Calculated properties

Formula, Theory, D(E) averaged from about 0.2 eV below to about 0.2 eV above EF [states/eV per atom], Fermi velocity averaged over the Fermi surface [10⁵ m/s], Intraband plasma frequency ωp (isotropic average) [eV], Intraband plasma energy for polarisation parallel to the basal plane [eV], Drude plasma energy ħω_p along the c axis [eV], "Bulk resistivity × MFP, directional mean [10⁻¹⁶ Ω m²]"
tetra-auricupride (AuCu), GGA-PBE, 0.313, 10.98, 8.293, 8.359, 8.160, 8.177